At the r2SCAN+rVV10 level, the reaction O-SiH2(SiH3)* + H2O → O-SiH2(OH)* + SiH4 (co-reactant's ligand exchange; following O-H* + Si3H8 → O-SiH2(SiH3)* + SiH4; the grafted Si is bonded to one O of the surface) on α-cristobalite SiO2(101) with 4.9 single silanols per nm² (1.63 nm² cell) shows a zero-point energy correction to the activation barrier from the adsorbed state of -0.06 eV, a ZPE contribution to the barrier height measured from the separated reactants of 0.05 eV, a ZPE correction to the pre-reaction adsorption energy of 0.10 eV and a zero-point energy correction to the reaction energy (separated reactants to separated products) of 0.02 eV.